Calculated properties

Compound & System & Functional & Remark & Result \\
\hline
(101)-oriented alpha-cristobalite SiO$_2$ with a silanol number of 4.9 OH/nm2 (all single silanols) & reaction Si-O-H* + GaMe3 → Si-O-GaMe2* + CH4 (next cycle's ligand exchange; following O-H* + SiCl4 → O-SiCl3* + HCl and then O-SiCl3* + H2O → O-SiCl2(OH)* + HCl and then O-SiCl2(OH)* + H2O → O-SiCl(OH)2* + HCl and then O-SiCl(OH)2* + H2O → O-Si(OH)3* + HCl; the grafted Si is bonded to one O of the surface), cell area 1.63 nm² & HSE06-D3(BJ)//r2SCAN+rVV10 with a ωB97M-V cluster correction & not checked against measurements & adsorption energy before reaction (negative if bound) -0.87 eV; reaction energy (from the separated reactants to the separated products) -1.47 eV; reaction energy (from the separated reactants to the adsorbed products, before desorption) -1.61 eV; desorption energy of the gaseous product 0.13 eV \\
mono-Cl-terminated Si(100)-(2×1) (one Cl bonded to each dimer atom) & etch step (*Si)2(*SiCl)GeCl + Cl(g) → (*Si)(*SiCl)GeCl2 + *Si• (Cl• breaking the Ge-Si back bond, from the Ge side; Ge in place of the reacting Si atom), 1.18 nm² supercell & RPBE//r2SCAN+rVV10 & not checked against measurements; without the halogen atom's spin-orbit coupling & adsorption energy before reaction (negative if bound) -0.14 eV; reaction energy (from the separated reactants to the product) -0.47 eV \\
clean Ge(111)-2×2 with adatoms & reaction SiH3Cl(g) → SiH3* + Cl* (dissociative adsorption; SiH3 goes to the Ge rest atom and Cl to the Ge adatom) at an adatom and the nearest rest atom (bare Ge and bare Ge), 1.66 nm² cell & r2SCAN+rVV10 & not checked against measurements & adsorption energy before reaction (negative if bound) -0.34 eV; reaction energy (from the separated reactants to the product) -1.02 eV \\
β-phase Si$_3$N$_4$ (0001) surface functionalized with NH$_2$ at 6.0 groups/nm² and NH at 6.0 groups/nm² & etch step (*N)SiF3 + CHF3(g) → *N(CHF2) + SiF4(g) (CHF3 breaking the last Si-N back bond; once the site has reacted with 2 HF), cell area 1.50 nm² & RPBE//r2SCAN+rVV10 & not checked against measurements & adsorption energy before reaction (negative if bound) 0.17 eV; reaction energy (from the separated reactants to the separated products) -0.54 eV; reaction energy (from the separated reactants to the separated products, at the best site found) -0.69 eV; reaction energy (from the separated reactants to the adsorbed products, before desorption) -0.22 eV \\